DFT results

Compound & System & Theory & Result \\
\hline
second TS in the aqueous Si-O bond-breaking reaction between NH$_3$ and the SiF$_3$-OSi(OH)$_3$ cluster model of SiO$_2$ & 3 further explicit waters, etchant at 1 mol/L, associative path; at this point: Si-O forms & ωB97M-V/SMD//B3LYP-D4 & Wiberg bond order between the central Si and the leaving O 0.65; IAO partial charge of the central Si 2.00 e; IAO charge on the leaving O -1.03 e; Wiberg bond order of the Si–O bond being formed 0.09 \\
the second transition state in the aqueous cleavage of the Si-O bond of Si(OH)3-OAl(OH)3⁻ (a cluster model of a silicate of Al) by HF & 3 further explicit waters, etchant at 1 mol/L, associative path; at this point: 2 H transfers & ωB97M-V/SMD//B3LYP-D4 & Wiberg bond order between the central Si and the leaving O 0.57; IAO partial charge of the central Si 1.90 e; IAO charge on the leaving O -1.04 e \\
first intermediate in the aqueous cleavage of the Si-O bond of Si(OH)3-OAl(OH)3⁻ (a cluster model of a silicate of Al) by water (helped by H3PO4) & 3 further explicit waters, etchant at 1 mol/L, associative path; at this point: adduct & ωB97M-V/SMD//B3LYP-D4 & Wiberg bond order between the central Si and the leaving O 0.59; IAO partial charge of the central Si 1.89 e; IAO charge on the leaving O -0.90 e \\
first transition state (TS1) along the pathway by which HCl breaks the Si–O bond of Si(OSiH$_3$)$_2$F-OSiH$_3$ (a cluster representing SiO$_2$) in water & 3 further explicit waters, etchant at 1 mol/L, its parts already together, associative path; at this point: Si-Cl forms & ωB97M-V/SMD//B3LYP-D4 & Wiberg bond order between the central Si and the leaving O 0.69; IAO partial charge of the central Si 1.85 e; IAO charge on the leaving O -1.00 e; Wiberg bond order of the Si–Cl bond being formed 0.39 \\
the intermediate in the aqueous cleavage of the Si-O bond of Si(CH3)2F-OSiH3 (a cluster model of a low-k organosilicate) by water & 3 further explicit waters, in pure water, associative path; at this point: adduct & ωB97M-V/SMD//B3LYP-D4 & Wiberg bond order between the central Si and the leaving O 0.41; IAO partial charge of the central Si 1.71 e; IAO charge on the leaving O -0.98 e \\
the first transition state in the aqueous cleavage of the Si-O bond of Si(OH)3-OSiH3 (a cluster model of SiO2) by water (helped by H2SO4) & 3 further explicit waters, etchant at 1 mol/L, its parts already together, associative path; at this point: Si-O forms and H transfer & ωB97M-V/SMD//B3LYP-D4 & Wiberg bond order between the central Si and the leaving O 0.47; IAO partial charge of the central Si 1.89 e; IAO charge on the leaving O -0.90 e; Wiberg bond order of the Si–O bond being formed 0.37 \\
second intermediate in the aqueous cleavage of the Si-O bond of Si(OH)3-OSiH3 (a cluster model of SiO2) by water (helped by NH4⁺) & 3 further explicit waters, etchant at 1 mol/L, associative path; at this point: adduct & ωB97M-V/SMD//B3LYP-D4 & Wiberg bond order between the central Si and the leaving O 0.32; IAO partial charge of the central Si 1.88 e; IAO charge on the leaving O -0.85 e \\
third transition state in the aqueous cleavage of the Si-O bond of SiF3-OSiH3 (a cluster model of SiO2) by HF2⁻ with NH4⁺ & 3 further explicit waters, etchant at 1 mol/L, its parts already together, associative path; at this point: Si-O breaks & ωB97M-V/SMD//B3LYP-D4 & Wiberg bond order between the central Si and the leaving O 0.04; IAO partial charge of the central Si 2.08 e; IAO charge on the leaving O -0.89 e \\
the second intermediate in the aqueous cleavage of the Si-O bond of Si(OSiH3)(OH)2-OSiH3 (a cluster model of SiO2) by acetic acid & 3 further explicit waters, etchant at 1 mol/L, associative path; at this point: adduct & ωB97M-V/SMD//B3LYP-D4 & Wiberg bond order between the central Si and the leaving O 0.41; IAO partial charge of the central Si 1.87 e; IAO charge on the leaving O -0.85 e \\
third transition state in the aqueous cleavage of the Si-O bond of Si(OH)2F-OSiH3 (a cluster model of SiO2) by H2O2 (keeping its O-O bond) & 3 further explicit waters, etchant at 1 mol/L, associative path; at this point: Si-O breaks & ωB97M-V/SMD//B3LYP-D4 & Wiberg bond order between the central Si and the leaving O 0.19; IAO partial charge of the central Si 1.96 e; IAO charge on the leaving O -0.88 e \\
fourth transition state in the aqueous cleavage of the Si-O bond of Si(OH)3-OSn(OH)3 (a cluster model of a silicate of Sn) by H3PO4 & 3 further explicit waters, etchant at 1 mol/L, associative path; at this point: H transfer & ωB97M-V/SMD//B3LYP-D4 & Wiberg bond order between the central Si and the leaving O 0.58; IAO partial charge of the central Si 1.88 e; IAO charge on the leaving O -0.85 e \\
intermediate of the aqueous Si(OSiH$_3$)$_3$-OSiH$_3$ + OH⁻ reaction (Si–O cleavage, SiO$_2$ cluster model) & 3 further explicit waters, etchant at 1 mol/L, associative path; at this point: adduct & ωB97M-V/SMD//B3LYP-D4 & Wiberg bond order between the central Si and the leaving O 0.62; IAO partial charge of the central Si 1.84 e; IAO charge on the leaving O -1.00 e \\
second transition state in the aqueous cleavage of the Si-O bond of Si(CH3)2(OH)-OSiH3 (a cluster model of a low-k organosilicate) by water (helped by H3PO4) & 3 further explicit waters, etchant at 1 mol/L, associative path; at this point: Si-O breaks and H transfer & ωB97M-V/SMD//B3LYP-D4 & Wiberg bond order between the central Si and the leaving O 0.21; IAO partial charge of the central Si 1.66 e; IAO charge on the leaving O -0.86 e \\
third transition state in the aqueous cleavage of the Si-O bond of Si(OH)3-OHf(OH)3 (a cluster model of a silicate of Hf) by HF with H3O⁺ & 3 further explicit waters, etchant at 1 mol/L, its parts already together, associative path; at this point: Si-O breaks & ωB97M-V/SMD//B3LYP-D4 & Wiberg bond order between the central Si and the leaving O 0.20; IAO partial charge of the central Si 1.96 e; IAO charge on the leaving O -0.82 e \\
first intermediate in the aqueous cleavage of the Si-O bond of Si(OSiH3)2F-OSiH3 (a cluster model of SiO2) by HF with H3PO4 & 3 further explicit waters, etchant at 1 mol/L, its parts already together, associative path; at this point: adduct & ωB97M-V/SMD//B3LYP-D4 & Wiberg bond order between the central Si and the leaving O 0.68; IAO partial charge of the central Si 1.93 e; IAO charge on the leaving O -1.00 e \\
first transition state in the aqueous cleavage of the Si-O bond of Si(OH)3-OSO2OH (a cluster model of SiO2 in sulfuric acid) by OH⁻ & 3 further explicit waters, etchant at 1 mol/L, associative path; at this point: Si-O forms & ωB97M-V/SMD//B3LYP-D4 & Wiberg bond order between the central Si and the leaving O 0.58; IAO partial charge of the central Si 1.89 e; IAO charge on the leaving O -0.95 e; Wiberg bond order of the Si–O bond being formed 0.20 \\
the second intermediate in the aqueous cleavage of the Si-O bond of Si(OSiH3)(OH)2-OSiH3 (a cluster model of SiO2) by water (helped by NH4⁺) & 3 further explicit waters, etchant at 1 mol/L, associative path; at this point: adduct & ωB97M-V/SMD//B3LYP-D4 & Wiberg bond order between the central Si and the leaving O 0.48; IAO partial charge of the central Si 1.85 e; IAO charge on the leaving O -0.98 e \\
first intermediate in the aqueous cleavage of the Si-O bond of SiF3-OSiH3 (a cluster model of SiO2) by HF2⁻ with NH4⁺ & 3 further explicit waters, etchant at 1 mol/L, its parts already together, associative path; at this point: adduct & ωB97M-V/SMD//B3LYP-D4 & Wiberg bond order between the central Si and the leaving O 0.70; IAO partial charge of the central Si 2.04 e; IAO charge on the leaving O -1.03 e \\
intermediate in the aqueous cleavage of the Si-O bond of Si(OH)3-OH by F⁻ & 3 further explicit waters, etchant at 1 mol/L, associative path; at this point: adduct & ωB97M-V/SMD//B3LYP-D4 & Wiberg bond order between the central Si and the leaving O 0.56; IAO partial charge of the central Si 1.91 e; IAO charge on the leaving O -0.91 e; bond order (Wiberg) of the new Si–F linkage 0.46 \\
fourth transition state in the aqueous cleavage of the Si-O bond of Si(OSiH3)(OH)F-OSiH3 (a cluster model of SiO2) by water (helped by H3PO4) & 3 further explicit waters, etchant at 1 mol/L, associative path; at this point: Si-O breaks & ωB97M-V/SMD//B3LYP-D4 & Wiberg bond order between the central Si and the leaving O 0.22; IAO partial charge of the central Si 1.95 e; IAO charge on the leaving O -0.87 e \\
Si(OH)F$_2$-OSiH$_3$ cluster model of SiO$_2$ at the second transition state of silicon–oxygen bond scission by HF$_2$⁻ in aqueous medium & 2 further explicit waters, etchant at 1 mol/L, associative path; at this point: Si-F forms and 3 H transfers & ωB97M-V/SMD//B3LYP-D4 & Wiberg bond order between the central Si and the leaving O 0.60; IAO partial charge of the central Si 1.96 e; IAO charge on the leaving O -1.04 e; Wiberg bond order of the Si–F bond being formed 0.23 \\
second transition state in the aqueous cleavage of the Si-O bond of Si(CH3)3-OSi(OH)3 (a cluster model of a silylated oxide or low-k film) by OH⁻ & 3 further explicit waters, etchant at 1 mol/L, associative path; at this point: Si-O breaks & ωB97M-V/SMD//B3LYP-D4 & Wiberg bond order between the central Si and the leaving O 0.22; IAO partial charge of the central Si 1.52 e; IAO charge on the leaving O -1.06 e \\
the second transition state in the aqueous cleavage of the Si-O bond of Si(OSiH3)3-OH (a cluster model of SiO2) by H3PO4 with H3O⁺ & 3 further explicit waters, etchant at 1 mol/L, its parts already together, associative path; at this point: Si-O breaks & ωB97M-V/SMD//B3LYP-D4 & Wiberg bond order between the central Si and the leaving O 0.20; IAO partial charge of the central Si 1.90 e; IAO charge on the leaving O -0.73 e \\
first intermediate in the aqueous cleavage of the Si-O bond of SiF3-OSi(OH)3 (a cluster model of SiO2) by water (helped by NH3) & 3 further explicit waters, etchant at 1 mol/L, associative path; at this point: adduct & ωB97M-V/SMD//B3LYP-D4 & Wiberg bond order between the central Si and the leaving O 0.72; IAO partial charge of the central Si 2.04 e; IAO charge on the leaving O -1.03 e \\
the second transition state in the aqueous cleavage of the Si-O bond of Si(OH)3-OSi(OH)3 (a cluster model of SiO2) by H2O2 (keeping its O-O bond) & 3 further explicit waters, etchant at 1 mol/L, associative path; at this point: H transfer & ωB97M-V/SMD//B3LYP-D4 & Wiberg bond order between the central Si and the leaving O 0.42; IAO partial charge of the central Si 1.87 e; IAO charge on the leaving O -0.92 e \\
the third intermediate in the aqueous cleavage of the Si-O bond of Si(OSiH3)(OH)2-OSiH3 (a cluster model of SiO2) by HF with HCl & 3 further explicit waters, etchant at 1 mol/L, its parts already together, associative path; at this point: adduct & ωB97M-V/SMD//B3LYP-D4 & Wiberg bond order between the central Si and the leaving O 0.33; IAO partial charge of the central Si 1.93 e; IAO charge on the leaving O -0.83 e; bond order (Wiberg) of the new Si–F linkage 0.54 \\
first intermediate in the aqueous cleavage of the Si-O bond of Si(OSiH3)F2-OSiH3 (a cluster model of SiO2) by NH2OH (by its O) & 3 further explicit waters, etchant at 1 mol/L, associative path; at this point: adduct & ωB97M-V/SMD//B3LYP-D4 & Wiberg bond order between the central Si and the leaving O 0.69; IAO partial charge of the central Si 1.96 e; IAO charge on the leaving O -1.02 e \\
first transition state in the aqueous cleavage of the Si-O bond of Si(OH)2-O in the ring Si(OH)2O(SiH2O) (a cluster model of strained SiO2) by OH⁻ & 3 further explicit waters, etchant at 1 mol/L, associative path; at this point: Si-O forms & ωB97M-V/SMD//B3LYP-D4 & Wiberg bond order between the central Si and the leaving O 0.54; IAO partial charge of the central Si 1.82 e; IAO charge on the leaving O -1.08 e; Wiberg bond order of the Si–O bond being formed 0.20 \\
first intermediate in the aqueous cleavage of the Si-O bond of Si(OSiH3)2(NH2)-OSiH3 (a cluster model of silicon oxynitride) by acid hydrolysis with H3O⁺ & 3 further explicit waters, etchant at 1 mol/L, associative path; at this point: adduct & ωB97M-V/SMD//B3LYP-D4 & Wiberg bond order between the central Si and the leaving O 0.71; IAO partial charge of the central Si 1.87 e; IAO charge on the leaving O -1.01 e \\
fourth transition state in the aqueous cleavage of the Si-O bond of SiF3-OSi(OSiH3)3 (a cluster model of SiO2) by water & 3 further explicit waters, in pure water, associative path; at this point: Si-O breaks & ωB97M-V/SMD//B3LYP-D4 & Wiberg bond order between the central Si and the leaving O 0.24; IAO partial charge of the central Si 2.05 e; IAO charge on the leaving O -0.87 e \\
first transition state in the aqueous cleavage of the Si-O bond of Si(CH3)-O at a corner of the cage Si4O6, whose other corners bear H (a cluster model of a low-k organosilicate) by H3PO4 & 3 further explicit waters, etchant at 1 mol/L, associative path; at this point: Si-O forms and H transfer & ωB97M-V/SMD//B3LYP-D4 & Wiberg bond order between the central Si and the leaving O 0.55; IAO partial charge of the central Si 1.74 e; IAO charge on the leaving O -1.03 e; Wiberg bond order of the Si–O bond being formed 0.38 \\
third transition state in the aqueous cleavage of the Si-O bond of Si(OSiH3)2(NH2)-OSiH3 (a cluster model of silicon oxynitride) by HF & 3 further explicit waters, etchant at 1 mol/L, associative path; at this point: 3 H transfers & ωB97M-V/SMD//B3LYP-D4 & Wiberg bond order between the central Si and the leaving O 0.55; IAO partial charge of the central Si 1.82 e; IAO charge on the leaving O -1.02 e \\